r²SCAN run on Hf2Fe2Al (No. 65) finished: nearest neighbours (Fe–Fe) = 2.32 Å, nearest neighbours (Hf–Fe) = 2.64 Å, nearest neighbours (Fe–Al) = 2.66 Å